tetragonal Al4CuRu (P4/mmm), +0.75% biaxial strain in the (001) plane by r2SCAN → strain perpendicular to the (001) plane -0.745 %
tetragonal ordered Zr0.5Ti0.5GeO4 (I-4), +2.4% biaxial strain in the (001) plane by HSE06 → strain perpendicular to the (001) plane -2.237 %
tetragonal Ga4AgPd3Ca2 (P-4m2), -0.5% biaxial strain in the (001) plane by r2SCAN → strain perpendicular to the (001) plane 0.653 %
tetragonal Pt18Fe4CrV (I4/mmm), -0.8% biaxial strain in the (001) plane by PBEsol (remark: not the ground state) → strain perpendicular to the (001) plane 0.891 %